amorphous In-Ga mixed oxide with a molar In-to-Ga ratio of 2:1, O atom (bonded to 1 In and 2 Ga at 1.89 to 2.11 Å), quenched, defect-free, sample ID 8 by r2SCAN (remark: such values missed their lab check; a learned potential made the glass) → quadrupole coupling C_Q of ¹⁷O 4.56 MHz, field-gradient asymmetry η 0.39
amorphous multicomponent oxide with In, Ga and Zn cations in a mole ratio of 3:1:2, O atom (bonded to 2 In and 1 Ga; 3.39 Å from the defect) at an O vacancy with one H 2.0 Å away (charge -1; as H on metal; the missing O was bonded to 3 In; the metals nearest to the vacant site are In at 1.7 Å, In at 1.7 Å, In at 2.2 Å, Ga at 3.6 Å and Ga at 3.6 Å) by LAK on r2SCAN geometries (remark: such values missed their lab check; a learned potential made the glass; metals trap two of the electrons, and in HSE06 such forms are almost never as stable as charge +1) → quadrupole coupling C_Q of ¹⁷O 5.29 MHz
amorphous In-Ga mixed oxide with a molar In-to-Ga ratio of 1:1, O atom (bonded to 1 In and 2 Ga; 3.71 Å from the defect) at an O vacancy with one H 3.7 Å away (charge -1; as H on metal; the missing O was bonded to 1 In and 2 Ga; the metals nearest to the vacant site are In at 1.5 Å, In at 2.0 Å, In at 2.4 Å, In at 3.3 Å and Ga at 3.3 Å) by r2SCAN (remark: such values missed their lab check; a learned potential made the glass; it may ionize in a larger cell; metals trap two of the electrons, and in HSE06 such forms are almost never as stable as charge +1) → quadrupole coupling C_Q of ¹⁷O 5.40 MHz, field-gradient asymmetry η 0.80
amorphous In-Zn mixed oxide with a molar In-to-Zn ratio of 1:2, O atom (bonded to 3 In and 1 Zn; 2.44 Å from the defect) at an O vacancy (charge 0; the missing O was bonded to 1 In and 3 Zn; nearest metals Zn at 1.5 Å, Zn at 1.7 Å, Zn at 1.8 Å, In at 2.8 Å and In at 2.9 Å) by LAK on r2SCAN geometries (remark: such values missed their lab check; a learned potential made the glass; the sign means little, as η is near 1) → quadrupole coupling C_Q of ¹⁷O 2.52 MHz
amorphous Ga-Zn mixed oxide with a molar Ga-to-Zn ratio of 1:5, O atom (bonded to 2 Ga and 1 Zn; 2.86 Å from the defect) at interstitial H (charge -1; as H on metal; nearest metals Zn at 1.7 Å, Zn at 1.8 Å, Zn at 2.9 Å, Zn at 3.0 Å and Ga at 3.1 Å) by LAK on r2SCAN geometries (remark: such values missed their lab check; a learned potential made the glass; usually not the lowest form at this charge) → quadrupole coupling C_Q of ¹⁷O 5.02 MHz
Ga2O3 (amorphous), O atom (bonded to 3 Ga; 2.89 Å from the defect) (the lower in coupling of 2 such) at an O vacancy holding one H (charge +1; as H on metal; the missing O was bonded to 3 Ga; nearest metals Ga at 1.7 Å, Ga at 1.9 Å, Ga at 2.8 Å, Ga at 2.9 Å and Ga at 3.2 Å) by LAK on r2SCAN geometries (remark: such values missed their lab check; a learned potential made the glass) → quadrupole coupling C_Q of ¹⁷O 4.61 MHz
amorphous In-Zn mixed oxide with a molar In-to-Zn ratio of 1:5, O atom (bonded to 1 In and 3 Zn; 3.55 Å from the defect) at an O vacancy holding one H (charge +1; as H on metal; the missing O was bonded to 2 In and 1 Zn; nearest metals Zn at 2.0 Å, In at 2.1 Å, In at 2.5 Å, Zn at 2.8 Å and Zn at 3.2 Å) by HSE06 on r2SCAN geometries (remark: such values missed their lab check; a learned potential made the glass) → quadrupole coupling C_Q of ¹⁷O 1.16 MHz
amorphous Ga-Zn mixed oxide with a molar Ga-to-Zn ratio of 2:1, O atom (bonded to 3 Ga at 1.81 to 2.13 Å), quenched, defect-free, sample ID 7 by r2SCAN (remark: such values missed their lab check; a learned potential made the glass; the sign means little, as η is near 1) → quadrupole coupling C_Q of ¹⁷O -3.91 MHz, field-gradient asymmetry η 0.97
amorphous Ga-Zn mixed oxide with a molar Ga-to-Zn ratio of 1:2, O atom (bonded to 1 Ga and 2 Zn; 2.69 Å from the defect) at an O vacancy (charge 0; the missing O was bonded to 1 Ga and 3 Zn; nearest metals Zn at 1.4 Å, Ga at 1.7 Å, Zn at 1.9 Å, Zn at 2.4 Å and Zn at 3.4 Å) by HSE06 on r2SCAN geometries (remark: such values missed their lab check; a learned potential made the glass) → quadrupole coupling C_Q of ¹⁷O 4.29 MHz
amorphous Ga-Zn mixed oxide with a molar Ga-to-Zn ratio of 5:1, O atom (bonded to 2 Ga and 1 Zn at 1.80 to 2.15 Å), quenched, defect-free, sample ID 6 by r2SCAN (remark: such values missed their lab check; a learned potential made the glass) → quadrupole coupling C_Q of ¹⁷O 5.72 MHz, field-gradient asymmetry η 0.68
amorphous multicomponent oxide with In, Ga and Zn cations in a mole ratio of 1:4:1, O atom (bonded to 1 In and 2 Ga; 3.15 Å from the defect) at an O vacancy holding two H (charge +2; as one H on metal and a hydroxyl; the missing O was bonded to 2 Ga and 1 Zn; nearest metals Ga at 1.8 Å, Ga at 1.9 Å, Zn at 2.6 Å, Ga at 2.9 Å and Ga at 3.7 Å) by HSE06 on r2SCAN geometries (remark: such values missed their lab check; a learned potential made the glass) → quadrupole coupling C_Q of ¹⁷O 4.26 MHz
amorphous In-Zn mixed oxide with a molar In-to-Zn ratio of 2:1, O atom (bonded to 4 In; 4.00 Å from the defect) at an O vacancy holding one H (charge +1; as H on metal; the missing O was bonded to 3 In and 1 Zn; nearest metals In at 2.3 Å, In at 2.4 Å, In at 2.4 Å, Zn at 2.7 Å and In at 2.9 Å) by HSE06 on r2SCAN geometries (remark: such values missed their lab check; a learned potential made the glass; the structure isn't a minimum in HSE06; includes a lasting rearrangement of the glass) → quadrupole coupling C_Q of ¹⁷O -3.75 MHz
amorphous In-Ga-Zn oxide (In:Ga:Zn = 1:3:6), O atom (bonded to 1 Ga and 3 Zn; 3.15 Å from the defect) at interstitial H (charge -1; as a hydroxyl; nearest metals Zn at 2.4 Å, Zn at 2.4 Å, Ga at 2.6 Å, In at 2.7 Å and Ga at 3.0 Å) by HSE06 on r2SCAN geometries (remark: such values missed their lab check; a learned potential made the glass; metals trap two of the electrons, and in HSE06 such forms are almost never as stable as charge +1; includes a lasting rearrangement of the glass) → quadrupole coupling C_Q of ¹⁷O -3.38 MHz
amorphous In-Zn mixed oxide with a molar In-to-Zn ratio of 5:1, O atom (neighbours In at 2.08 Å (which has 5 O), In at 2.12 Å (5 O), In at 2.21 Å (6 O), Zn at 2.25 Å (5 O); 3.72 Å from the defect) at an O vacancy holding two H (charge 0; as two H on metals; the missing O was bonded to 3 In; nearest metals In at 1.8 Å, In at 2.3 Å, In at 2.4 Å, In at 3.1 Å and In at 3.3 Å) by r2SCAN (remark: such values missed their lab check; a learned potential made the glass) → quadrupole coupling C_Q of ¹⁷O 4.35 MHz, field-gradient asymmetry η 0.39
amorphous multicomponent oxide with In, Ga and Zn cations in a mole ratio of 3:2:1, O atom (bonded to 2 In and 2 Ga; 3.28 Å from the defect) at interstitial H (charge -1; as a hydroxyl; nearest metals Ga at 2.5 Å, Ga at 2.6 Å, Ga at 2.6 Å, In at 2.8 Å and In at 2.8 Å) by HSE06 on r2SCAN geometries (remark: such values missed their lab check; a learned potential made the glass; it may ionize in a larger cell; metals trap two of the electrons, and in HSE06 such forms are almost never as stable as charge +1; includes a lasting rearrangement of the glass) → quadrupole coupling C_Q of ¹⁷O 2.94 MHz
amorphous multicomponent oxide with In, Ga and Zn cations in a mole ratio of 2:2:1, O atom (bonded to 3 In; 3.22 Å from the defect) at interstitial H (charge +1; as a hydroxyl; nearest metals In at 2.7 Å, Zn at 2.9 Å, In at 3.0 Å, Zn at 3.0 Å and In at 3.0 Å) by LAK on r2SCAN geometries (remark: such values missed their lab check; a learned potential made the glass; includes a lasting rearrangement of the glass) → quadrupole coupling C_Q of ¹⁷O 4.65 MHz
amorphous multicomponent oxide with In, Ga and Zn cations in a mole ratio of 2:1:3, O atom (bonded to 1 In and 3 Zn at 1.95 to 2.11 Å), quenched, defect-free, sample ID 6 by r2SCAN (remark: such values missed their lab check; a learned potential made the glass; the sign means little, as η is near 1) → quadrupole coupling C_Q of ¹⁷O -2.35 MHz, field-gradient asymmetry η 0.96
amorphous In-Ga oxide (In:Ga = 3:1), O atom (bonded to 2 In and 1 Ga; 3.00 Å from the defect) at an O vacancy (charge 0; the missing O was bonded to 2 In and 1 Ga; nearest metals In at 1.6 Å, Ga at 1.6 Å, In at 2.3 Å, In at 3.2 Å and Ga at 3.5 Å) by HSE06 on r2SCAN geometries (remark: such values missed their lab check; a learned potential made the glass) → quadrupole coupling C_Q of ¹⁷O 5.13 MHz
amorphous In-Ga mixed oxide with a molar In-to-Ga ratio of 1:5, O atom (bonded to 3 Ga; 3.18 Å from the defect) at interstitial H (charge -1; as H on metal; nearest metals Ga at 1.5 Å, Ga at 3.0 Å, Ga at 3.0 Å, Ga at 3.2 Å and Ga at 3.3 Å) by HSE06 on r2SCAN geometries (remark: such values missed their lab check; a learned potential made the glass; usually not the lowest form at this charge) → quadrupole coupling C_Q of ¹⁷O 4.97 MHz
amorphous In-Ga-Zn oxide (In:Ga:Zn = 1:2:1), O atom (bonded to 2 In, 1 Ga and 1 Zn; 2.75 Å from the defect) at an O vacancy holding one H (charge +1; as H on metal; the missing O was bonded to 1 In and 2 Zn; nearest metals Zn at 1.9 Å, In at 1.9 Å, Zn at 1.9 Å, Ga at 3.5 Å and Ga at 3.7 Å) by HSE06 on r2SCAN geometries (remark: such values missed their lab check; a learned potential made the glass; includes a lasting rearrangement of the glass) → quadrupole coupling C_Q of ¹⁷O -1.76 MHz
amorphous multicomponent oxide with In, Ga and Zn cations in a mole ratio of 4:2:3, O atom (bonded to 2 In and 2 Zn; 2.87 Å from the defect) at an O vacancy with one H 3.5 Å away (charge -1; as H on metal; the missing O was bonded to 3 In and 1 Zn; the metals nearest to the vacant site are In at 1.9 Å, In at 2.2 Å, In at 2.2 Å, In at 2.4 Å and Zn at 2.9 Å) by HSE06 on r2SCAN geometries (remark: such values missed their lab check; a learned potential made the glass; it may ionize in a larger cell; metals trap two of the electrons, and in HSE06 such forms are almost never as stable as charge +1; the sign means little, as η is near 1) → quadrupole coupling C_Q of ¹⁷O -2.51 MHz
low-density amorphous InGaZnO4 (5.53 g/cm³), O atom (bonded to 2 In, 1 Ga and 1 Zn; 3.95 Å from the defect) at an O vacancy with one H 2.5 Å away (charge -1; as H on metal; the missing O was bonded to 4 In; the metals nearest to the vacant site are In at 1.9 Å, In at 2.0 Å, In at 2.5 Å, In at 2.7 Å and Ga at 3.6 Å) by HSE06 on r2SCAN geometries (remark: such values missed their lab check; a learned potential made the glass; metals trap two of the electrons, and in HSE06 such forms are almost never as stable as charge +1; includes a lasting rearrangement of the glass; the sign means little, as η is near 1) → quadrupole coupling C_Q of ¹⁷O 2.69 MHz
amorphous multicomponent oxide with In, Ga and Zn cations in a mole ratio of 1:1:2, O atom (bonded to 2 In and 2 Zn at 1.90 to 2.39 Å), quenched, defect-free, sample ID 8 by r2SCAN (remark: such values missed their lab check; a learned potential made the glass) → quadrupole coupling C_Q of ¹⁷O 2.14 MHz, field-gradient asymmetry η 0.37
amorphous multicomponent oxide with In, Ga and Zn cations in a mole ratio of 10:1:1, O atom (bonded to 4 In; 3.70 Å from the defect) at interstitial H (charge +1; as a hydroxyl; nearest metals In at 2.8 Å, In at 2.9 Å, In at 2.9 Å, In at 3.0 Å and In at 3.0 Å) by r2SCAN (remark: such values missed their lab check; a learned potential made the glass; includes a lasting rearrangement of the glass) → quadrupole coupling C_Q of ¹⁷O -1.48 MHz, field-gradient asymmetry η 0.20